DFT results

When the reaction O-H* + MoCl5 → O-MoCl4* + HCl at a full inhibitor layer of butyl(dimethylamino)dimethylsilane (bound by SiMe2(nBu)(NMe2) + H* → SiC6H15* + C2H7N; 2.1 per nm²), less one molecule per cell, on amorphous SiO2 with 4.1 OH per nm² (1.45 nm² cell, gas at 10 Pa) is calculated with transition-state theory on rev-vdW-DF2//r2SCAN+rVV10 (remark: not checked against measurements; one patch of a glass that a learned potential made; the slab has a lower form; with estimated vibrations), the Arrhenius activation energy of the surface reaction starting from the adsorbed state at 400 °C is 0.58 eV, the log k (base 10, k in s⁻¹) for the surface reaction from the adsorbed state at 400 °C is 7.2, the decadic logarithm of the reverse reaction rate constant, k in s⁻¹, at 400 °C is 6.5, the Arrhenius activation energy for product desorption into the gas phase at 400 °C is 0.23 eV, the base-10 logarithm of the product desorption rate constant in s⁻¹ at 400 °C is 12.6 and the log10 of the reaction probability per surface collision at 400 °C is -5.7.
When anatase TiO2 with 1 Sc for Ti and 1 interstitial H in 8 formula units (lowest arrangement found, stress-free, space group Cm) is calculated with GGA-PBEsol (remark: not checked against measurements), the lowest zone-center optical phonon frequency of the 25-atom cell without LO-TO splitting is 64 1/cm and the maximum optical phonon frequency at Γ (25-atom cell, LO–TO splitting neglected) is 3390 1/cm.